CoPdP (P4/nmm), (100) surface plane, 8.9 Å film; PBEsol; surface energy per unit area: 1.89 J m⁻²
La₂Se₃ (R-3c), (0001) surface plane, 6.5 Å film; MS0 (remark: doubtful: it includes the strain energy of another functional's geometry); surface energy per unit area: 0.64 J m⁻²
CuTiGe (Pnma), (010) surface plane, 7.6 Å film; r²SCAN+SOC (remark: doubtful: it includes the strain energy of another functional's geometry); surface energy per unit area: 1.90 J m⁻²
Ti2RuNiSb2 (I-42d), (110) surface, 4.2 Å film; PBEsol; surface energy per unit area: 1.68 J m⁻²
U3Si (I4/mcm), (101) surface, 4.8 Å film; MACE-MPA-0 (machine-learned potential); surface energy per unit area: 1.51 J m⁻²
VMo2B2 (P4/mbm), (101) surface, 8.2 Å film; r2SCAN; surface energy per unit area: 3.65 J m⁻²
KNO₂ (P2₁/c), (010) surface plane, 14.3 Å film; r2SCAN; surface energy per unit area: 0.24 J m⁻²
ZrGe (Cmcm), (010) surface plane, 15.1 Å film; HSE06 (remark: doubtful: it includes the strain energy of another functional's geometry); surface energy per unit area: 1.56 J m⁻²
YSc₂Cu (Cmcm), (110) surface plane, 8.5 Å film; PBEsol; surface energy per unit area: 1.44 J m⁻²
YScGe₂ (Pmc2₁), (010) surface plane, 11.1 Å film; HSE12 (remark: doubtful: it includes the strain energy of another functional's geometry); surface energy per unit area: 1.56 J m⁻²
PdAuIn₂ (Fm-3m), (110) surface plane, 7.0 Å film; rev-vdW-DF2 (remark: doubtful: it includes the strain energy of another functional's geometry); surface energy per unit area: 0.67 J m⁻²
Hf₄TiN₅ (I4/m), (110) surface plane, 14.9 Å film; r2SCAN; surface energy per unit area: 2.45 J m⁻²
wurtzite MgS, (11-20) surface plane, 14.1 Å film; HSE06; surface energy per unit area: 0.59 J m⁻²
CaScTiPt₂ (I-4m2), (100) surface plane, 10.9 Å film; r2SCAN; surface energy per unit area: 1.40 J m⁻²
Li₂Ba₂SbBi (P-6m2), (11-20) surface plane, 7.4 Å film; LDA (remark: doubtful: it includes the strain energy of another functional's geometry); surface energy per unit area: 0.74 J m⁻²
RbKBi₂O₄ (C2), (100) surface plane, 13.1 Å film; HSE06; surface energy per unit area: 0.38 J m⁻²